DFT results

r2SCAN+rVV10 run on HfZrSeS5 [Pm] finished: elastic constant (C44) = 18.3 GPa, elastic constant (C55) = 7.5 GPa, elastic constant (C66) = 32.9 GPa, elastic constant (C15) = 0.0 GPa, elastic constant (C25) = 1.1 GPa, elastic constant (C35) = 2.0 GPa
r2SCAN meta-GGA run on BiTiS2 [P2/c] finished: permittivity at 633 nm (ε1) = -0.39, permittivity at 633 nm (ε2) = 9.6
HSE06 hybrid DFT run on monoclinic La6BiAs3P2 [C2/m] finished: theoretical band gap = 0.00 eV
r2SCAN meta-GGA run on monoclinic Bi4V2O11 [P2/c] finished: electrons per atom (filled shells, O 2p) = 4.9, band centre from the valence band top (filled shells, O 2p) = -2.69 eV
r2SCAN+U run on BaBiCoO4 [P-1] finished: volume = 18.4 Å³ per atom
r2SCAN meta-GGA run on rhombohedral ScVN2 [R-3m] finished: volume = 10.0 Å³ per atom
r2SCAN+rVV10 run on orthorhombic Sr2ZnBi2 [Cmc21] finished: nearest neighbours (Zn–Bi) = 2.83 Å, nearest neighbours (Sr–Bi) = 3.28 Å
r2SCAN meta-GGA run on K2ZrTe3O12 [R-3m] finished: field gradient Vzz (K) = -0.23 ×10²¹ V/m², field gradient's asymmetry (K) = 0.00, quadrupole coupling size (K) = 0.328 MHz, highest NQR line (K) = 0.164 MHz, field gradient Vzz (Zr) = -4.10 ×10²¹ V/m², field gradient's asymmetry (Zr) = 0.00